Formula & Symmetry & System & Theory & Remark & Result \\
\hline
orthorhombic NaLi$_2$Bi & Immm & - & HSE06 & doubtful: two programs disagree under PBEsol & highest phonon frequency at q = 0 for the cell used in the calculation 345.4 1/cm \\
triclinic CuAg$_3$Ge$_2$Se$_2$Te$_4$ & P1 & - & r2SCAN & - & highest phonon frequency at q = 0 for the cell used in the calculation 241.2 1/cm; mixing enthalpy with respect to Cmc21 Ag$_2$GeSeTe$_2$ and Cmc21 Cu$_2$GeSeTe$_2$ 3.800 meV per atom \\
monoclinic InAlGaAs$_2$Sb & Cm & - & r2SCAN & - & highest phonon frequency at q = 0 for the cell used in the calculation 350.3 1/cm; mixing enthalpy with respect to Cm InGa$_2$As$_2$Sb and Cm InAl$_2$As$_2$Sb 8.695 meV per atom \\
monoclinic RbFeSe$_2$ & C2/c & +1.6% biaxial strain in the (010) plane, other dimensions held & MACE-MPA-0 (machine-learned potential) & - & highest phonon frequency at q = 0 for the cell used in the calculation 253.6 1/cm; strain energy per atom 1.569 meV per atom; ⟨σ$_∥$⟩ (tension positive) 0.524 GPa \\
monoclinic Pb$_4$Sn$_2$S$_2$Te$_3$Se & C2 & - & PBEsol & doubtful: it relaxed to a cell whose proportions differ from the given one's by over 8% & highest phonon frequency at q = 0 for the cell used in the calculation 166.7 1/cm; mixing enthalpy with respect to Imm2 Pb$_2$SnSSe$_2$ and Imm2 Pb$_2$SnSTe$_2$ 7.985 meV per atom \\
triclinic KRbI$_2$BrCl & P1 & - & HSE06 & - & highest phonon frequency at q = 0 for the cell used in the calculation 195.4 1/cm; mixing enthalpy with respect to Cm Rb$_2$I$_2$BrCl and Cm K$_2$I$_2$BrCl 2.870 meV per atom \\
marcasite-type RuSb$_2$ & - & - & PBEsol & - & highest phonon frequency at q = 0 for the cell used in the calculation 248.8 1/cm \\
orthorhombic Rb$_2$K$_2$SrCa$_3$Sb$_4$ & Fmm2 & - & r2SCAN & - & highest phonon frequency at q = 0 for the cell used in the calculation 216.2 1/cm; mixing enthalpy with respect to P4mm RbKCa$_2$Sb$_2$ and P4mm RbKSr$_2$Sb$_2$ 4.553 meV per atom \\